Calculated properties

At the scalar-relativistic LDA level, a neutral Be atom interacting with a neutral Hg atom in vacuum (lowest electronic state found, relative to the separated-atom limit) (remark: not checked against measurements) shows a two-body interaction energy at 0.15 Å separation of 9237.7 eV, a two-body interaction energy at 0.2 Å separation of 5120.3 eV, a two-body interaction energy at 0.25 Å separation of 3158.7 eV, a two-body interaction energy at 0.3 Å separation of 2084.6 eV, a two-body interaction energy at 0.35 Å separation of 1425.1 eV and a two-body interaction energy at 0.4 Å separation of 999.5 eV.
According to scalar-relativistic CCSD(T), a neutral S atom interacting with a neutral I atom in vacuum (lowest electronic state found, relative to the separated-atom limit) (remark: not checked against measurements; less sure, as one determinant describes the pair poorly) has a two-body interaction energy at 0.45 Å separation of 2062.6 eV.